When the (110) surface of Cr5Rh intermetallic (P4/mmm) (t_film = 8.0 Å) is calculated with PBEsol (remark: doubtful), the mean nearest-neighbour (NN) spacing is 2.393 Å, the film thickness (nucleus to nucleus) is 5.948 Å and the shortest nearest-neighbor distance is 2.334 Å.

We ran HSE06 on the (11-20) surface of barium hexafluorotitanate (BaTiF6) (R-3m) (t_film = 14.8 Å) and found that its mean nearest-neighbour (NN) spacing is 1.974 Å, its film thickness (nucleus to nucleus) is 13.80 Å and its shortest nearest-neighbor distance is 1.822 Å.

When the (10-10) surface of yttrium rhodium silicide (Y2Rh3Si) (P63/mmc) (t_film = 4.7 Å) is calculated with r2SCAN, the mean nearest-neighbour (NN) spacing is 2.621 Å, the film thickness (nucleus to nucleus) is 3.524 Å and the shortest nearest-neighbor distance is 2.454 Å.

We ran r2SCAN on the (100) surface of ZrAg2 (I4/mmm) (7.0 Å film) and found that its mean nearest-neighbour (NN) spacing is 2.850 Å, its film thickness (nucleus to nucleus) is 5.218 Å and its shortest nearest-neighbor distance is 2.839 Å.